DFT results

* Ta₂AgGa₅ (space group P4/mmm), on the lattice of Ta2AgAl5: HSE06 density of states within about 0.2 eV of the Fermi level 0.322 states/eV per atom
* MgRuGa (space group Pmmm), +2.4% biaxial strain in the (100) plane, other dimensions held: r2SCAN+rVV10 density of states within about 0.2 eV of the Fermi level 0.644 states/eV per atom, mean Fermi velocity 4.321 10⁵ m/s, energy relative to the unstrained cell 12.84 meV/atom, mean in-plane stress, positive in tension 4.559 GPa
* LaScSbTe (space group R3m), on the lattice of LaYSbTe: r2SCAN+SOC density of states within about 0.2 eV of the Fermi level 0.541 states/eV per atom, mean Fermi velocity 4.710 10⁵ m/s
* manganese aluminum (space group Cmcm): PBEsol+SOC density of states within about 0.2 eV of the Fermi level 0.570 states/eV per atom, largest spin moment on one atom 2.697 μB, largest orbital moment on one atom, in size 0.019 μB [expt.: MnAl (τ, P4/mmm): ordered moment = 1.94 μB (for Mn)]
* Ag5Cu (space group P4/mmm): TM density of states within about 0.2 eV of the Fermi level 0.278 states/eV per atom
* Rh3Pt (space group Pm-3m): TM density of states within about 0.2 eV of the Fermi level 1.569 states/eV per atom, mean Fermi velocity 4.127 10⁵ m/s, energy relative to the I4/mmm structure 4.29 meV/atom
* MgMn₂HgTe₄ (space group Pm): PBEsol+SOC (remark: not the ground state) density of states within about 0.2 eV of the Fermi level 0.050 states/eV per atom, largest spin moment on one atom 4.296 μB, largest orbital moment on one atom, in size 0.027 μB
* La₃AlO (space group Pm3̄m), +1.12% shear strain between [110] and [001]: HSE06 density of states within about 0.2 eV of the Fermi level 0.453 states/eV per atom, energy relative to the unstrained cell 0.326 meV/atom, shear stress 0.403 GPa
* NbCoNiAl (space group F4̄3m), at 4.5 GPa: mBEEF density of states within about 0.2 eV of the Fermi level 0.634 states/eV per atom, mean Fermi velocity 3.111 10⁵ m/s, spin polarisation near the Fermi level -50.37 %, largest spin moment on one atom 1.429 μB
* ZnAg (space group I4₁/amd): HSE06 density of states within about 0.2 eV of the Fermi level 0.225 states/eV per atom, mean Fermi velocity 13.43 10⁵ m/s
* LaO2 (space group I4/mmm): OFR2 density of states within about 0.2 eV of the Fermi level 0.398 states/eV per atom, mean Fermi velocity 5.350 10⁵ m/s
* CeAu₂Cd (space group Fm3̄m): PBEsol+SOC (remark: doubtful: the average over energy may be far from the value at the Fermi level itself, and can even change the other way) density of states within about 0.2 eV of the Fermi level 2.005 states/eV per atom